Computed values

| Compound | Space group | Case | Theory | CBM depth below vacuum [eV] |
|---|---|---|---|---|
| CrO₃ | Ama2 | (100)-oriented surface, outermost layer a half-occupied layer of CrO₂, subsurface O, from the bulk band edges | hybrid DFT (HSE06) | 6.20 |
| BaGd₂PdO₅ | P4/mbm | (001)-oriented surface, outermost layer a half-occupied layer of O, subsurface BaPd, from the bulk band edges | hybrid DFT (HSE06) | 2.37 |